First-principles data

Formula	Space group	System	Functional	Remark	Substitutional energy [eV]
tetragonal Co₄Ga₃Ge	P4/mmm, No. 123	Fe dopant on a Co site (8-fold site), sublattice concentration 1/16	r²SCAN	doubtful	0.78
PtAgF4	Fmmm	Cd substituting for Ag, 1 in 4	GGA-PBEsol	-	-2.77
rhombohedral NiSnSb	R3̄m, No. 166	Pb dopant on a Sb site, sublattice concentration 1/8	GGA-PBEsol	doubtful	0.36
Zr2ZnGa3	R-3m	Hf substituting for Zr, 1 in 8	GGA-PBEsol	-	0.35
trigonal ordered In₀.₆₂₅Ga₀.₃₇₅Se	P3m1, No. 156	Al dopant on an In site (site 5 of 5), sublattice concentration 1/15	rVV10	-	-0.59
orthorhombic HfPd₂Cu	Pmmn, No. 59	Ti dopant on a Hf site, sublattice concentration 1/8	HSE	-	0.62
tetragonal CuAl₃	I4/mmm, No. 139	Hg dopant on an Al site (site 1 of 2), sublattice concentration 1/24	DFT-LDA	doubtful: it includes the strain energy of another functional's geometry	-0.18
triclinic MgCd₂SeTe₂	P1, No. 1	Sb dopant on a Se site (next to 2 Cd and 2 Mg), sublattice concentration 1/6	SevenNet-0 (machine-learned potential)	-	1.44
FeAl3Si2	I4cm	Co substituting for Fe, 1 in 4	DFT-LDA	doubtful	0.07
cubic HfCo₅	F4̄3m, No. 216	Cu dopant on a Co site (16-fold site), sublattice concentration 1/20	DFT-LDA	doubtful: it includes the strain energy of another functional's geometry	0.01
monoclinic Sc₃SnO	C2/m, No. 12	Bi dopant on a Sn site, sublattice concentration 1/6	DFT-LDA	doubtful: it includes the strain energy of another functional's geometry	0.82
cubic Rb₂NaCrCl₆	Fm3̄m, No. 225	vanadium dopant on a Cr site, sublattice concentration 1/4	GGA-PBEsol	-	-0.41